DFT results

BLYP gives Sc₂AlN [P6₃/mmc] a ΔEf of -1.17 eV per atom.
r2SCAN+SOC gives Mg₅Au₄Ge [P4/mmm] (remark: doubtful: it includes the strain energy of another functional's geometry) a ΔEf of -0.50 eV per atom.
DFT-PBEsol gives Sc2Mn2SiGe [Pmn21] (remark: not the ground state) a ΔEf of -0.61 eV per atom.
r2SCAN+rVV10 gives ScNbFeGe₂ [C2/m] a ΔEf of -0.45 eV per atom.
DFT-HSE06 gives BaIn₆AlGa [P4mm] a ΔEf of -0.15 eV per atom.
DFT-r2SCAN predicts that TlCuTiSe₃ [P2₁/m] has a ΔEf of -0.87 eV per atom.
MS-B86bl predicts that LaVO₄ [P4/nbm] (remark: doubtful: it includes the strain energy of another functional's geometry) has a ΔEf of -2.85 eV per atom.
PET-OMat-S (machine-learned potential) predicts that LiTl2TiCl6 [P-3m1] has a ΔEf of -1.59 eV per atom.
r2SCAN+SOC gives Pt₃Cu [R3̄m] (remark: doubtful: it includes the strain energy of another functional's geometry) a ΔEf of -0.08 eV per atom.
PET-MAD-S 1.6 (machine-learned potential) predicts that Ba₂InPbP [P2₁/m] has a ΔEf of -0.91 eV per atom.
MACE-MPA-0 (machine-learned potential) predicts that C8N4H24BrCl [P21] has a ΔEf of -0.41 eV per atom.
r2SCAN+D3(BJ)-ATM+SOC predicts that HfPdAgAl [F-43m] (remark: doubtful: it includes the strain energy of another functional's geometry) has a ΔEf of -0.48 eV per atom.
DFT-HSE06 gives Hf₆CuAs₂ [P6̄2m] (remark: doubtful: it includes the strain energy of another functional's geometry) a ΔEf of -0.64 eV per atom.
DFT-PBEsol predicts that K3YCl6 [R-3] has a ΔEf of -2.16 eV per atom.
r2SCAN-L gives Hf₂Nb₃C₂N₃ [C2/m] (remark: doubtful: it includes the strain energy of another functional's geometry) a ΔEf of -1.22 eV per atom.
DFT-PBEsol gives Pb₄MgSe₄S [I4] a ΔEf of -0.67 eV per atom.
DFT (LDA) gives BaSnO2 [Pmmn] a ΔEf of -2.22 eV per atom.
MACE-MPA-0 (machine-learned potential) predicts that Cu₃Ag₃O₂ [P1] has a ΔEf of -0.15 eV per atom.
DFT-r2SCAN predicts that β-Mn-type Mo₃Al₂C has a ΔEf of -0.23 eV per atom.
DFT-r2SCAN predicts that Sn₅CdSe₆ [C2/m] has a ΔEf of -0.44 eV per atom.
DFT-PBEsol gives BaGa4Al3 [P4/mmm] a ΔEf of -0.24 eV per atom.
vdW-DF-C09 predicts that CoRuNi₂Si₂ [Pmn2₁] (remark: doubtful) has a ΔEf of -0.52 eV per atom.
DFT-r2SCAN gives Pb₈Se₃S₃ [C2/m] a ΔEf of -0.44 eV per atom.
SOGGA11 predicts that Co4Al13 [Pnnm] (remark: doubtful: it includes the strain energy of another functional's geometry) has a ΔEf of -0.40 eV per atom.